DFT-PBEsol run on otherwise clean Si(001)-2×1, band of the bend of SiH bonded to three Si (2 modes per cell) at the reacting site after the step SiH2* → SiH* + H* (bridging neighbouring atoms of two dimers in one row (Si and Ge)), 2.4 nm² cell (remark: not checked against measurements; the product may have lower forms) finished: integrated IR absorption intensity per cell, polarised along the surface normal = 0.0 km/mol